With DFT-r2SCAN, we obtain for titanium ruthenium aluminum silicide (TiRuAl2Si2) (space group #22) a volume of 14.0 Å³ per atom.